PBE0-D3(BJ)//ωB97X-D3(BJ) gives gaseous SnCl3(dmae) (name: trichloro(2-dimethylaminoethoxo)tin) (remark: not checked against measurements) an ionisation energy (vertical) of 9.86 eV, an adiabatic ionization energy (rearranged cation) of 8.06 eV, a vertical electron affinity of 0.46 eV, an adiabatic electron affinity of 1.83 eV and a negative-ion vertical detachment energy of 2.98 eV.

CCSD(T)//ωB97X-D3(BJ) gives gaseous SnH(OH)2 (name: hydridodihydroxotin) (remark: not checked against measurements) an ionisation energy (vertical) of 8.57 eV, an AIE of 7.63 eV, a vertical electron affinity of 1.74 eV, an adiabatic electron affinity of 2.43 eV and a negative-ion vertical detachment energy of 3.17 eV.

ωB97M-V//ωB97X-D3(BJ) gives gaseous SiCl(OMe)2 (name: chlorodimethoxosilicon) (remark: not checked against measurements) an ionisation energy (vertical) of 8.06 eV, an AIE of 6.56 eV, a vertical electron affinity of 1.05 eV, an adiabatic electron affinity of 2.17 eV and a negative-ion vertical detachment energy of 3.05 eV.

ωB97M-V//ωB97X-D3(BJ) gives gaseous Sn(OH)(dmamp) (name: (1-dimethylamino-2-methyl-2-propoxo)(hydroxo)tin) (remark: not checked against measurements) an ionisation energy (vertical) of 8.29 eV, an AIE of 7.79 eV, an EA (adiabatic, to the rearranged anion) of 0.01 eV and a VDE of the rearranged anion of 1.07 eV.

B2GP-PLYP-D3(BJ)//ωB97X-D3(BJ) gives gaseous SnCl3(OAc) (name: (acetato)trichlorotin) (remark: not checked against measurements) an ionisation energy (vertical) of 11.47 eV, an adiabatic ionization energy (rearranged cation) of 10.31 eV, a vertical electron affinity of 0.89 eV, an adiabatic electron affinity of 2.27 eV and a negative-ion vertical detachment energy of 3.67 eV.

CCSD(T)//ωB97X-D3(BJ) gives gaseous RuCpH (name: (cyclopentadienyl)hydridoruthenium) (remark: not checked against measurements) an ionisation energy (vertical) of 7.49 eV, an AIE of 7.21 eV and a vertical electron affinity of 0.47 eV.

ωB97M-V//ωB97X-D3(BJ) gives gaseous NbCl4 (name: niobium tetrachloride) (remark: not checked against measurements) an ionisation energy (vertical) of 8.18 eV, an AIE of 7.92 eV, a vertical electron affinity of 2.21 eV, an adiabatic electron affinity of 2.69 eV and a negative-ion vertical detachment energy of 3.04 eV.

ωB97M-V//ωB97X-D3(BJ) predicts that gaseous BiI2 (name: bismuth diiodide) (remark: not checked against measurements) has an ionisation energy (vertical) of 7.81 eV, an AIE of 7.84 eV and an adiabatic electron affinity of 2.58 eV.

B2GP-PLYP-D3(BJ)//ωB97X-D3(BJ) gives gaseous RuMe (name: methylruthenium) (remark: not checked against measurements) an ionisation energy (vertical) of 7.48 eV, a vertical electron affinity of 0.57 eV, an adiabatic electron affinity of 0.59 eV and a negative-ion vertical detachment energy of 0.57 eV.

CCSD(T)//ωB97X-D3(BJ) predicts that gaseous AuMe (name: methylgold) (remark: not checked against measurements) has an ionisation energy (vertical) of 9.56 eV, an AIE of 9.48 eV, a vertical electron affinity of 0.51 eV, an adiabatic electron affinity of 0.60 eV and a negative-ion vertical detachment energy of 0.69 eV.

CCSD(T)//ωB97X-D3(BJ) predicts that gaseous MoO2Cl(OH) (name: chloro(hydroxo)dioxomolybdenum) (remark: not checked against measurements) has an ionisation energy (vertical) of 11.88 eV, an AIE of 11.42 eV, a vertical electron affinity of 0.94 eV, an adiabatic electron affinity of 2.06 eV and a negative-ion vertical detachment energy of 2.80 eV.

PBE0-D3(BJ)//ωB97X-D3(BJ) gives gaseous TiCpBr (name: bromo(cyclopentadienyl)titanium) (remark: not checked against measurements) an ionisation energy (vertical) of 6.86 eV, an AIE of 6.78 eV and a vertical electron affinity of 0.62 eV.

PBE0-D3(BJ)//ωB97X-D3(BJ) predicts that gaseous B(NH2)3 (name: triaminoborane) has an ionisation energy (vertical) of 8.84 eV.

CCSD(T)//ωB97X-D3(BJ) gives gaseous ZnEtF (name: ethylfluorozinc) an ionisation energy (vertical) of 10.58 eV.

CCSD(T)//ωB97X-D3(BJ) gives gaseous NbS (name: niobium monosulfide) (remark: not checked against measurements) an ionisation energy (vertical) of 7.29 eV, an AIE of 7.30 eV and a vertical electron affinity of 1.30 eV.

r2SCAN-D4//ωB97X-D3(BJ) predicts that gaseous IrCp(C2H4)(CO) (name: carbonyl(cyclopentadienyl)(ethylene)iridium) (remark: not checked against measurements) has an ionisation energy (vertical) of 7.49 eV and an AIE of 7.22 eV.

r2SCAN-D4//ωB97X-D3(BJ) predicts that gaseous Si(NMe2)3(OH) (name: tris(dimethylamino)(hydroxy)silane) (remark: not checked against measurements) has an ionisation energy (vertical) of 7.19 eV and an AIE of 6.79 eV.

r2SCAN-D4//ωB97X-D3(BJ) predicts that gaseous Ir(N2) (name: (dinitrogen)iridium) (remark: not checked against measurements) has an ionisation energy (vertical) of 8.45 eV, an AIE of 8.54 eV and a vertical electron affinity of 1.20 eV.

PBE0-D3(BJ)//ωB97X-D3(BJ) gives gaseous HfHF3 (name: trifluorohydridohafnium) (remark: not checked against measurements) an ionisation energy (vertical) of 11.89 eV, an AIE of 10.93 eV, an adiabatic electron affinity of 0.26 eV and a negative-ion vertical detachment energy of 1.68 eV.

PBE0-D3(BJ)//ωB97X-D3(BJ) predicts that gaseous AlO(OH) (name: hydroxooxoaluminium) (remark: not checked against measurements) has an ionisation energy (vertical) of 9.84 eV, an AIE of 9.56 eV, a vertical electron affinity of 0.85 eV, an adiabatic electron affinity of 1.34 eV and a negative-ion vertical detachment energy of 2.19 eV.

PBE0-D3(BJ)//ωB97X-D3(BJ) predicts that gaseous AsH2(NH2) (name: aminoarsine) (remark: not checked against measurements) has an ionisation energy (vertical) of 9.77 eV and an AIE of 8.55 eV.

PBE0-D3(BJ)//ωB97X-D3(BJ) gives gaseous SrBr (name: strontium monobromide) (remark: not checked against measurements) an ionisation energy (vertical) of 5.64 eV, an AIE of 5.60 eV, a vertical electron affinity of 1.09 eV, an adiabatic electron affinity of 1.15 eV and a negative-ion vertical detachment energy of 1.16 eV.

CCSD(T)//ωB97X-D3(BJ) gives gaseous Zn(iPr)2 (name: diisopropylzinc) an ionisation energy (vertical) of 8.20 eV.

B2GP-PLYP-D3(BJ)//ωB97X-D3(BJ) predicts that gaseous GeH4 (name: germane) has an ionisation energy (vertical) of 12.30 eV.